First-principles data

compound	symmetry	theory	result
RaAtF	P4/nmm	r²SCAN+rVV10	At 6p orbital occupancy per atom 5.7; VBM-referenced center of mass of the occupied At 6p partial DOS -0.94 eV; F 2p orbital occupancy per atom 5.8; VBM-referenced center of mass of the occupied F 2p partial DOS -3.82 eV
AlSbTe3	P21/m	r²SCAN+rVV10	Al 3p orbital occupancy per atom 1.8; Sb 5s orbital occupancy per atom 1.9; VBM-referenced center of mass of the occupied Sb 5s partial DOS -8.90 eV; Sb 5p orbital occupancy per atom 2.7; Te 5s orbital occupancy per atom 1.8; VBM-referenced center of mass of the occupied Te 5s partial DOS -11.20 eV
Sc-Ag-Al compound Sc6Ag5Al	Cmmm	DFT (r2SCAN)	Sc 3d orbital occupancy per atom 1.8; occupied Sc 3d band center relative to the Fermi level -1.75 eV; Ag 4d orbital occupancy per atom 9.7; occupied Ag 4d band center relative to the Fermi level -5.36 eV; Al 3p orbital occupancy per atom 2.9; occupied Al 3p band center relative to the Fermi level -2.17 eV
InAsS4	I-4	r²SCAN+rVV10	In 5s orbital occupancy per atom 1.0; VBM-referenced center of mass of the occupied In 5s partial DOS -6.10 eV; In 5p orbital occupancy per atom 1.5; As 4s orbital occupancy per atom 1.4; VBM-referenced center of mass of the occupied As 4s partial DOS -12.74 eV; As 4p orbital occupancy per atom 2.7
La2CoPt3As4	P-4m2	DFT (r2SCAN)	Pt 5d orbital occupancy per atom 8.8; occupied Pt 5d band center relative to the Fermi level -4.13 eV; As 4s orbital occupancy per atom 1.6; occupied As 4s band center relative to the Fermi level -11.84 eV; As 4p orbital occupancy per atom 3.5; occupied As 4p band center relative to the Fermi level -4.44 eV
SnInS2Br	P21/m	r²SCAN+rVV10	In 5s orbital occupancy per atom 0.9; VBM-referenced center of mass of the occupied In 5s partial DOS -6.30 eV; In 5p orbital occupancy per atom 1.5; Sn 5s orbital occupancy per atom 1.8; VBM-referenced center of mass of the occupied Sn 5s partial DOS -4.72 eV; Sn 5p orbital occupancy per atom 1.6
C5H9CdClN2S3	P-1	r²SCAN+rVV10	N 2p orbital occupancy per atom 3.8; VBM-referenced center of mass of the occupied N 2p partial DOS -3.21 eV; H 1s orbital occupancy per atom 0.6; VBM-referenced center of mass of the occupied H 1s partial DOS -5.52 eV; Cd 4d orbital occupancy per atom 10; VBM-referenced center of mass of the occupied Cd 4d partial DOS -7.01 eV
Sr2RbAtO6	R-3	DFT (r2SCAN)	Rb 4p orbital occupancy per atom 6.0; VBM-referenced center of mass of the occupied Rb 4p partial DOS -8.82 eV; At 6p orbital occupancy per atom 1.5; VBM-referenced center of mass of the occupied At 6p partial DOS -4.82 eV; O 2p orbital occupancy per atom 5.1; VBM-referenced center of mass of the occupied O 2p partial DOS -1.46 eV
SrCu4S3 (strontium copper sulfide)	Cmcm	DFT (r2SCAN)	Cu 3d orbital occupancy per atom 9.8; VBM-referenced center of mass of the occupied Cu 3d partial DOS -2.73 eV; S 3p orbital occupancy per atom 5.1; VBM-referenced center of mass of the occupied S 3p partial DOS -4.17 eV
K2HfCl8 (potassium hafnium chloride)	C2/m	r²SCAN+rVV10	K 3p orbital occupancy per atom 6.0; VBM-referenced center of mass of the occupied K 3p partial DOS -11.45 eV; Hf 5d orbital occupancy per atom 2.4; Cl 3p orbital occupancy per atom 5.4; VBM-referenced center of mass of the occupied Cl 3p partial DOS -1.51 eV
CeLa3O4Se3	Amm2	DFT (r2SCAN)	La 5d orbital occupancy per atom 1.2; occupied La 5d band center relative to the Fermi level -4.87 eV; La 4f orbital occupancy per atom 0.2; occupied La 4f band center relative to the Fermi level -4.12 eV; Ce 5d orbital occupancy per atom 1.3; occupied Ce 5d band center relative to the Fermi level -4.86 eV
Tl3(HSeO4)(SeO4)	Cm	DFT (r2SCAN)	Se 4p orbital occupancy per atom 1.5; VBM-referenced center of mass of the occupied Se 4p partial DOS -5.50 eV; O 2p orbital occupancy per atom 4.8; VBM-referenced center of mass of the occupied O 2p partial DOS -2.54 eV
K5AgO2Se	P4/mmm	r²SCAN+rVV10	K 3p orbital occupancy per atom 6.0; VBM-referenced center of mass of the occupied K 3p partial DOS -13.53 eV; Ag 4d orbital occupancy per atom 9.6; VBM-referenced center of mass of the occupied Ag 4d partial DOS -3.51 eV; O 2p orbital occupancy per atom 5.3; VBM-referenced center of mass of the occupied O 2p partial DOS -1.33 eV
RhLaAsF	P4/nmm	DFT (r2SCAN)	As 4s orbital occupancy per atom 1.5; occupied As 4s band center relative to the Fermi level -12.02 eV; As 4p orbital occupancy per atom 3.5; occupied As 4p band center relative to the Fermi level -4.18 eV; F 2p orbital occupancy per atom 5.5; occupied F 2p band center relative to the Fermi level -7.41 eV
ordered Zr0.5Ti0.5Ag2	P4/mmm	DFT (r2SCAN)	Zr 4d orbital occupancy per atom 3.2; occupied Zr 4d band center relative to the Fermi level -2.18 eV; Ti 3d orbital occupancy per atom 2.9; occupied Ti 3d band center relative to the Fermi level -1.61 eV; Ag 4d orbital occupancy per atom 9.7; occupied Ag 4d band center relative to the Fermi level -5.49 eV
Ba-Ni-Ga compound Ba2NiGa7	P-4m2	DFT (r2SCAN)	Ga 4p orbital occupancy per atom 2.3; occupied Ga 4p band center relative to the Fermi level -3.09 eV
Sc-Ti-Al compound Sc2TiAl3	P63/mmc	DFT (r2SCAN)	Sc 3d orbital occupancy per atom 1.8; occupied Sc 3d band center relative to the Fermi level -1.37 eV; Ti 3d orbital occupancy per atom 2.9; occupied Ti 3d band center relative to the Fermi level -1.20 eV; Al 3p orbital occupancy per atom 2.5; occupied Al 3p band center relative to the Fermi level -2.78 eV
Sr2IrNbO6	C2/m	DFT (r2SCAN)	Ir 5d orbital occupancy per atom 7.0; VBM-referenced center of mass of the occupied Ir 5d partial DOS -2.95 eV; Nb 4d orbital occupancy per atom 2.7; VBM-referenced center of mass of the occupied Nb 4d partial DOS -5.65 eV; O 2p orbital occupancy per atom 5.0; VBM-referenced center of mass of the occupied O 2p partial DOS -4.54 eV
InCrTe4 (indium chromium telluride)	C2/m	r²SCAN+rVV10	In 5s orbital occupancy per atom 1.2; occupied In 5s band center relative to the Fermi level -5.72 eV; In 5p orbital occupancy per atom 1.9; Cr 3d orbital occupancy per atom 4.9; occupied Cr 3d band center relative to the Fermi level -1.97 eV; Te 5s orbital occupancy per atom 1.8
Tl2AgU2Se6 (thallium silver uranium selenide)	C2/m	r²SCAN+rVV10	Tl 6s orbital occupancy per atom 1.9; occupied Tl 6s band center relative to the Fermi level -4.82 eV; Tl 6p orbital occupancy per atom 0.9; Ag 4d orbital occupancy per atom 9.9; occupied Ag 4d band center relative to the Fermi level -3.62 eV; U 6d orbital occupancy per atom 2.5
Tb2NiMnO6 (terbium nickel manganese oxide)	P21/c	r²SCAN+U	Tb 5d orbital occupancy per atom 1.2; VBM-referenced center of mass of the occupied Tb 5d partial DOS -3.27 eV; Ni 3d orbital occupancy per atom 8.2; VBM-referenced center of mass of the occupied Ni 3d partial DOS -2.80 eV; Mn 3d orbital occupancy per atom 4.8; VBM-referenced center of mass of the occupied Mn 3d partial DOS -4.01 eV
MnCaTeO6	P-31c	r²SCAN+U	Mn 3d orbital occupancy per atom 4.8; VBM-referenced center of mass of the occupied Mn 3d partial DOS -3.42 eV; Te 5s orbital occupancy per atom 0.7; VBM-referenced center of mass of the occupied Te 5s partial DOS -8.92 eV; Te 5p orbital occupancy per atom 1.2; VBM-referenced center of mass of the occupied Te 5p partial DOS -5.04 eV
La2BiH3	C2/m	DFT (r2SCAN)	La 5d orbital occupancy per atom 1.9; La 4f orbital occupancy per atom 0.2; VBM-referenced center of mass of the occupied La 4f partial DOS -1.92 eV; Bi 6s orbital occupancy per atom 1.6; VBM-referenced center of mass of the occupied Bi 6s partial DOS -10.03 eV; Bi 6p orbital occupancy per atom 3.7
LaMgFeSnO6	Pc	r²SCAN+U	Sn 5s orbital occupancy per atom 0.6; VBM-referenced center of mass of the occupied Sn 5s partial DOS -6.65 eV; Sn 5p orbital occupancy per atom 0.9; VBM-referenced center of mass of the occupied Sn 5p partial DOS -3.95 eV; O 2p orbital occupancy per atom 5.1; VBM-referenced center of mass of the occupied O 2p partial DOS -2.24 eV